{"formula": "InGaZnO₄ in the amorphous phase", "case": "Zn atom (bonded to 4 O; 3.94 Å from the defect) at an O vacancy (charge +2; the missing O was bonded to 1 Ga and 2 Zn; nearest metals Zn at 2.2 Å, Ga at 2.5 Å, Zn at 2.8 Å, Ga at 3.1 Å and Ga at 3.5 Å)", "xc": "LAK on r2SCAN geometries", "remark": "such values missed their lab check; a learned potential made the glass", "C_Q (e²qQ/h) of ⁶⁷Zn [MHz]": 32.5}